Simulation summary

rocksalt scandium monoselenide (Fm-3m) by r2SCAN meta-GGA -> rigidity modulus 45 GPa, Young modulus 116 GPa
Co3Ir2 (C2/m) by r2SCAN meta-GGA -> rigidity modulus 103 GPa, Young modulus 267 GPa
ordered TiSiSe0.8S0.2 (P4/n) by r2SCAN meta-GGA -> rigidity modulus 54 GPa, Young modulus 129 GPa
Y4As2Se3 (P-3m1) by r2SCAN+D4 -> rigidity modulus 21 GPa, Young modulus 53 GPa
Li3Sb(OH)6Cl2 (R-3m) by r2SCAN meta-GGA -> rigidity modulus 16 GPa, Young modulus 40 GPa
Mg12GeAs3N4 (Im-3m) by r2SCAN meta-GGA -> rigidity modulus 63 GPa, Young modulus 155 GPa
Re3TcC2 (Pmn21) by r2SCAN meta-GGA -> rigidity modulus 268 GPa, Young modulus 660 GPa
MgZn3As4 (P21) by r2SCAN+rVV10 -> rigidity modulus 38 GPa, Young modulus 95 GPa
Co3NiSi8 (Pm-3m) by DFT-LDA -> rigidity modulus 84 GPa, Young modulus 222 GPa
Y2Ru3Si (R-3m) by DFT (PBEsol) -> rigidity modulus 44 GPa, Young modulus 122 GPa
Sr2Mg7As6 (P-31m) by r2SCAN meta-GGA -> rigidity modulus 36 GPa, Young modulus 89 GPa
LaRuSi3 (I4mm) by r2SCAN meta-GGA -> rigidity modulus 66 GPa, Young modulus 167 GPa